Formula; Symmetry; Theory; Result
hexagonal Os₂Tb; #194; DFT-r2SCAN; N(EF) including spin-orbit coupling 0.94 per eV per atom
tetragonal PtCaN; #131; DFT-r2SCAN; "N(EF) including spin-orbit coupling 0.30 per eV per atom; atomization energy per atom with SOC 4.83 eV/atom"
Y2IrPtSi4; Amm2; DFT-r2SCAN; "N(EF) including spin-orbit coupling 0.33 per eV per atom; atomization energy per atom with SOC 5.82 eV/atom"
monoclinic ZnPtPd; #6; DFT-r2SCAN; N(EF) including spin-orbit coupling 0.41 per eV per atom
monoclinic U₂PaK₃S₆; #12; r2SCAN+rVV10; N(EF) including spin-orbit coupling 0.26 per eV per atom
monoclinic Ga₂Au₈Ag; #12; DFT-r2SCAN; N(EF) including spin-orbit coupling 0.23 per eV per atom
monoclinic Cu₅Ge₂Te₇; #5; r2SCAN+rVV10; N(EF) including spin-orbit coupling 0.27 per eV per atom
triclinic Ag₃TeS; #2; DFT-r2SCAN; N(EF) including spin-orbit coupling 0.26 per eV per atom